DFT results

Within r²SCAN, an O atom (bonded to 2 Ga and 1 Zn at 1.82 to 2.11 Å) in a-GaZnO (Ga:Zn = 2:1) (quenched sample no. 3, free of defects) (remark: such values missed their lab check; a learned potential made the glass) is found to have a NQCC C_Q for ¹⁷O of 5.64 MHz and an asymmetry ηQ of the quadrupole coupling tensor of 0.49.
Within r²SCAN, an O atom (bonded to 2 Ga and 1 Zn at 1.79 to 2.00 Å) in a-GaZnO (Ga:Zn = 5:1) (quenched sample no. 8, free of defects) (remark: such values missed their lab check; a learned potential made the glass) is found to have a NQCC C_Q for ¹⁷O of 5.67 MHz and an asymmetry ηQ of the quadrupole coupling tensor of 0.43.
Within HSE06 on r2SCAN geometries, an O atom (bonded to 3 In and 1 Ga; 3.23 Å from the defect) at an O vacancy holding one H (charge +1; as H on metal; the missing O was bonded to 2 In and 2 Ga; nearest metals Ga at 1.8 Å, In at 2.2 Å, Ga at 2.3 Å, In at 2.4 Å and Ga at 3.4 Å) in a-InGaO (In:Ga = 2:1) (remark: such values missed their lab check; a learned potential made the glass; the structure isn't a minimum in HSE06) is found to have a NQCC C_Q for ¹⁷O of -3.01 MHz.
An O atom (bonded to 3 Ga at 1.87 to 2.02 Å) in amorphous Ga2O3 (quenched sample no. 6, free of defects) was studied in HSE06 on r2SCAN geometries (remark: such values missed their lab check; a learned potential made the glass), where its NQCC C_Q for ¹⁷O equals 4.45 MHz.
An O atom (bonded to 3 In and 1 Zn; 3.89 Å from the defect) at an O vacancy holding one H (charge +1; as H on metal; the missing O was bonded to 1 In and 3 Zn; nearest metals Zn at 2.0 Å, In at 2.2 Å, Zn at 2.3 Å, In at 3.0 Å and Zn at 3.1 Å) in a-InZnO (In:Zn = 1:1) was studied in HSE06 on r2SCAN geometries (remark: such values missed their lab check; a learned potential made the glass; includes a lasting rearrangement of the glass), where its NQCC C_Q for ¹⁷O equals -3.10 MHz.
An O atom (bonded to 3 In; 3.07 Å from the defect) at an O vacancy with one H 2.6 Å away (charge -1; as H on metal; the missing O was bonded to 4 In; the metals nearest to the vacant site are In at 1.8 Å, In at 2.1 Å, In at 2.3 Å, In at 3.0 Å and In at 3.9 Å) in amorphous In2O3 was studied in HSE06 on r2SCAN geometries (remark: such values missed their lab check; a learned potential made the glass; it may ionize in a larger cell; metals trap two of the electrons, and in HSE06 such forms are almost never as stable as charge +1), where its NQCC C_Q for ¹⁷O equals 5.45 MHz.
Within HSE06 on r2SCAN geometries, an O atom (bonded to 1 In and 3 Zn; to 2 In and 3 Zn without the defect; 3.71 Å from the defect) at interstitial H (charge -1; as H on metal; nearest metals In at 1.8 Å, Zn at 2.2 Å, Zn at 2.5 Å, In at 2.7 Å and In at 3.0 Å) in a-InZnO (In:Zn = 2:1) (remark: such values missed their lab check; a learned potential made the glass; usually not the lowest form at this charge; includes a lasting rearrangement of the glass) is found to have a NQCC C_Q for ¹⁷O of 1.73 MHz.
An O atom (bonded to 4 Zn; 3.49 Å from the defect) at an O vacancy (charge +2; the missing O was bonded to 4 Zn; nearest metals Zn at 2.1 Å, Zn at 2.6 Å, Zn at 2.7 Å, Zn at 2.8 Å and Zn at 3.4 Å) in a-GaZnO (Ga:Zn = 1:5) was studied in LAK on r2SCAN geometries (remark: such values missed their lab check; a learned potential made the glass; the sign means little, as η is near 1), where its NQCC C_Q for ¹⁷O equals -1.25 MHz.
Within LAK on r2SCAN geometries, an O atom (bonded to 2 Ga and 1 Zn; 2.86 Å from the defect) at an O vacancy holding one H (charge -1; as H on metal; the missing O was bonded to 2 Ga and 1 Zn; nearest metals Ga at 1.2 Å, Ga at 1.7 Å, Zn at 2.7 Å, Ga at 3.5 Å and Zn at 3.6 Å) in amorphous Ga-Zn oxide (Ga:Zn = 1:1) (remark: such values missed their lab check; a learned potential made the glass; metals trap two of the electrons) is found to have a NQCC C_Q for ¹⁷O of -3.93 MHz.
An O atom (bonded to 2 In and 1 Ga at 1.84 to 2.10 Å) in amorphous In-Ga-Zn-O (In:Ga:Zn = 2:3:1) (quenched sample no. 7, free of defects) was studied in HSE06 on r2SCAN geometries (remark: such values missed their lab check; a learned potential made the glass), where its NQCC C_Q for ¹⁷O equals 4.25 MHz.
An O atom (bonded to 3 In; 2.53 Å from the defect) at interstitial H (charge -1; as a hydroxyl; nearest metals In at 2.5 Å, In at 2.6 Å, In at 2.6 Å, In at 2.8 Å and In at 2.9 Å) in a-InZnO (In:Zn = 5:1) was studied in r²SCAN (remark: such values missed their lab check; a learned potential made the glass; it may ionize in a larger cell; metals trap two of the electrons, and in HSE06 such forms are almost never as stable as charge +1), where its NQCC C_Q for ¹⁷O equals 4.43 MHz and its asymmetry ηQ of the quadrupole coupling tensor equals 0.33.
An O atom (bonded to 2 In and 1 Ga; 3.75 Å from the defect) at interstitial H (charge -1; as a hydroxyl; nearest metals Zn at 2.6 Å, Ga at 2.7 Å, In at 2.7 Å, In at 2.7 Å and Zn at 3.1 Å) in amorphous In-Ga-Zn oxide (In:Ga:Zn = 2:1:1) was studied in r²SCAN (remark: such values missed their lab check; a learned potential made the glass; it may ionize in a larger cell; metals trap two of the electrons, and in HSE06 such forms are almost never as stable as charge +1), where its NQCC C_Q for ¹⁷O equals 4.92 MHz and its asymmetry ηQ of the quadrupole coupling tensor equals 0.06.
Within r²SCAN, an O atom (bonded to 1 In and 3 Zn; 3.30 Å from the defect) at an O vacancy (charge 0; the missing O was bonded to 3 In and 1 Zn; nearest metals Zn at 1.9 Å, In at 1.9 Å, In at 2.1 Å, In at 2.3 Å and Ga at 3.3 Å) in amorphous In-Ga-Zn-O (In:Ga:Zn = 2:1:3) (remark: such values missed their lab check; a learned potential made the glass) is found to have a NQCC C_Q for ¹⁷O of -1.15 MHz and an asymmetry ηQ of the quadrupole coupling tensor of 0.35.
Within HSE06 on r2SCAN geometries, an O atom (bonded to 2 In and 1 Ga at 1.91 to 2.15 Å) in a-InGaZnO4 cooled at a rate of 3 × 10¹² K/s (quenched sample no. 6, free of defects) (remark: such values missed their lab check; a learned potential made the glass) is found to have a NQCC C_Q for ¹⁷O of 4.14 MHz.
Within HSE06 on r2SCAN geometries, an O atom (bonded to 1 Ga and 2 Zn at 1.84 to 1.92 Å) in amorphous In-Ga-Zn-O (In:Ga:Zn = 1:2:1) (quenched sample no. 8, free of defects) (remark: such values missed their lab check; a learned potential made the glass) is found to have a NQCC C_Q for ¹⁷O of 4.92 MHz.
An O atom (bonded to 1 In, 1 Ga and 2 Zn; 2.70 Å from the defect) at interstitial H (charge -1; as H on metal; nearest metals Zn at 1.7 Å, Ga at 1.9 Å, Ga at 2.8 Å, In at 2.8 Å and Zn at 2.9 Å) in amorphous In-Ga-Zn-O (In:Ga:Zn = 1:3:6) was studied in r²SCAN (remark: such values missed their lab check; a learned potential made the glass; usually not the lowest form at this charge), where its NQCC C_Q for ¹⁷O equals 1.74 MHz and its asymmetry ηQ of the quadrupole coupling tensor equals 0.89.
Within HSE06 on r2SCAN geometries, an O atom (bonded to 2 Ga and 1 Zn; 2.68 Å from the defect) at an O vacancy holding one H (charge -1; as H on metal; the missing O was bonded to 1 Ga and 3 Zn; nearest metals Ga at 1.7 Å, Zn at 1.9 Å, Zn at 2.1 Å, Zn at 2.3 Å and Ga at 3.5 Å) in a-GaZnO (Ga:Zn = 1:2) (remark: such values missed their lab check; a learned potential made the glass; metals trap two of the electrons, and in HSE06 such forms are almost never as stable as charge +1) is found to have a NQCC C_Q for ¹⁷O of 5.50 MHz.
An O atom (bonded to 1 In and 2 Ga; 2.91 Å from the defect) at interstitial H (charge -1; as a hydroxyl; nearest metals In at 2.5 Å, Ga at 2.6 Å, Ga at 2.6 Å, In at 3.0 Å and Ga at 3.2 Å) in amorphous In-Ga oxide (In:Ga = 1:5) was studied in LAK on r2SCAN geometries (remark: such values missed their lab check; a learned potential made the glass; metals trap two of the electrons, and in HSE06 such forms are almost never as stable as charge +1), where its NQCC C_Q for ¹⁷O equals 5.55 MHz.
Within LAK on r2SCAN geometries, an O atom (bonded to 3 In; to 4 In without the defect; 1.54 Å from the defect) at an O vacancy holding two H (charge +2; as one H on metal and a hydroxyl; the missing O was bonded to 2 In and 2 Zn; nearest metals In at 1.9 Å, Zn at 2.1 Å, Zn at 2.2 Å, In at 2.6 Å and Zn at 3.7 Å) in amorphous In-Ga-Zn oxide (In:Ga:Zn = 5:1:3) (remark: such values missed their lab check; a learned potential made the glass) is found to have a NQCC C_Q for ¹⁷O of -3.74 MHz.
An O atom (bonded to 2 In and 1 Ga; 2.72 Å from the defect) at an O vacancy holding one H (charge +1; as H on metal; the missing O was bonded to 1 In and 2 Ga; nearest metals Ga at 1.8 Å, Ga at 1.9 Å, In at 2.1 Å, Ga at 3.0 Å and Ga at 3.3 Å) in a-InGaO (In:Ga = 1:2) was studied in r²SCAN (remark: such values missed their lab check; a learned potential made the glass), where its NQCC C_Q for ¹⁷O equals 4.64 MHz and its asymmetry ηQ of the quadrupole coupling tensor equals 0.39.
Within r²SCAN, an O atom (bonded to 1 In and 2 Ga; 3.42 Å from the defect) at an O vacancy holding one H (charge +1; as H on metal; the missing O was bonded to 3 In and 1 Zn; nearest metals In at 2.1 Å, In at 2.2 Å, Zn at 2.2 Å, In at 2.4 Å and Ga at 2.9 Å) in amorphous In-Ga-Zn-O (In:Ga:Zn = 3:1:1) (remark: such values missed their lab check; a learned potential made the glass) is found to have a NQCC C_Q for ¹⁷O of 5.23 MHz and an asymmetry ηQ of the quadrupole coupling tensor of 0.80.
An O atom (bonded to 1 In and 2 Ga; 2.86 Å from the defect) at interstitial H (charge -1; as a hydroxyl; nearest metals Ga at 2.4 Å, Ga at 2.7 Å, Ga at 2.7 Å, Zn at 2.7 Å and Zn at 2.7 Å) in amorphous In-Ga-Zn-O (In:Ga:Zn = 1:3:2) was studied in r²SCAN (remark: such values missed their lab check; a learned potential made the glass; metals trap two of the electrons, and in HSE06 such forms are almost never as stable as charge +1; includes a lasting rearrangement of the glass), where its NQCC C_Q for ¹⁷O equals 6.03 MHz and its asymmetry ηQ of the quadrupole coupling tensor equals 0.41.
An O atom (bonded to 1 In and 3 Zn at 1.95 to 2.16 Å) in amorphous In-Zn oxide (In:Zn = 1:2) (defect-free, quenched sample 5) was studied in r²SCAN (remark: such values missed their lab check; a learned potential made the glass), where its NQCC C_Q for ¹⁷O equals 2.88 MHz and its asymmetry ηQ of the quadrupole coupling tensor equals 0.37.
An O atom (bonded to 3 In and 1 Ga; 3.92 Å from the defect) at an O vacancy (charge +2; the missing O was bonded to 2 In and 1 Zn; nearest metals Zn at 1.9 Å, In at 1.9 Å, In at 2.3 Å, In at 3.1 Å and In at 3.2 Å) in amorphous In-Ga-Zn oxide (In:Ga:Zn = 4:1:1) was studied in LAK on r2SCAN geometries (remark: such values missed their lab check; a learned potential made the glass), where its NQCC C_Q for ¹⁷O equals 1.59 MHz.
Within LAK on r2SCAN geometries, an O atom (bonded to 3 Ga; 3.80 Å from the defect) at an O vacancy (charge 0; the missing O was bonded to 1 In and 3 Ga; nearest metals Ga at 1.5 Å, Ga at 2.0 Å, Ga at 2.4 Å, In at 2.5 Å and Ga at 3.2 Å) in amorphous In-Ga-Zn-O (In:Ga:Zn = 1:4:1) (remark: such values missed their lab check; a learned potential made the glass) is found to have a NQCC C_Q for ¹⁷O of 4.13 MHz.
Within r²SCAN, an O atom (bonded to 2 In and 1 Ga at 1.82 to 2.12 Å) in a-InGaO (In:Ga = 3:1) (quenched sample no. 6, free of defects) (remark: such values missed their lab check; a learned potential made the glass) is found to have a NQCC C_Q for ¹⁷O of 2.76 MHz and an asymmetry ηQ of the quadrupole coupling tensor of 0.33.
Within r²SCAN, an O atom (bonded to 1 In, 1 Ga and 2 Zn; 3.09 Å from the defect) at an O vacancy (charge 0; the missing O was bonded to 2 In and 2 Zn; nearest metals Zn at 1.6 Å, In at 1.9 Å, In at 2.4 Å, Zn at 2.6 Å and Ga at 3.3 Å) in amorphous In-Ga-Zn oxide (In:Ga:Zn = 1:1:2) (remark: such values missed their lab check; a learned potential made the glass) is found to have a NQCC C_Q for ¹⁷O of -1.83 MHz and an asymmetry ηQ of the quadrupole coupling tensor of 0.67.
An O atom (bonded to 1 In and 3 Zn; 3.89 Å from the defect) at an O vacancy holding one H (charge -1; as H on metal; the missing O was bonded to 4 In; nearest metals In at 1.5 Å, In at 2.1 Å, In at 2.2 Å, In at 2.5 Å and Zn at 3.7 Å) in amorphous In-Ga-Zn-O (In:Ga:Zn = 5:1:6) was studied in HSE06 on r2SCAN geometries (remark: such values missed their lab check; a learned potential made the glass; it may ionize in a larger cell; metals trap two of the electrons, and in HSE06 such forms are almost never as stable as charge +1), where its NQCC C_Q for ¹⁷O equals -2.03 MHz.
Within HSE06 on r2SCAN geometries, an O atom (bonded to 4 Zn; 3.88 Å from the defect) at interstitial H (charge -1; as a hydroxyl; nearest metals Zn at 2.4 Å, Zn at 2.4 Å, In at 2.6 Å, Zn at 2.7 Å and In at 2.9 Å) in a-InZnO (In:Zn = 1:5) (remark: such values missed their lab check; a learned potential made the glass; it may ionize in a larger cell; metals trap two of the electrons, and in HSE06 such forms are almost never as stable as charge +1) is found to have a NQCC C_Q for ¹⁷O of 2.07 MHz.
Within HSE06 on r2SCAN geometries, an O atom (bonded to 2 In, 1 Ga and 1 Zn; to 1 In, 1 Ga and 1 Zn without the defect; 3.46 Å from the defect) at an O vacancy holding one H (charge +1; as H on metal; the missing O was bonded to 1 In and 2 Ga; nearest metals Ga at 1.7 Å, Ga at 2.1 Å, In at 2.5 Å, Ga at 3.0 Å and Zn at 3.6 Å) in amorphous In-Ga-Zn-O (In:Ga:Zn = 3:2:1) (remark: such values missed their lab check; a learned potential made the glass) is found to have a NQCC C_Q for ¹⁷O of 2.47 MHz.